Simulation summary

Formula & Space group & System & Theory & Computed band-gap energy [eV] \\
\hline
Ga2LiPt & Fm-3m & - & DFT (PBE) & 0.00 \\
AlGa2P3 & I-4m2 & under biaxial strain of -0.8% in the (001) plane & HSE06@PBE & 2.26 \\
SnGe & F-43m & - & revTPSS & 0.00 \\
C2HfSiV2 & P3m1 & - & DFT (PBE) & 0.00 \\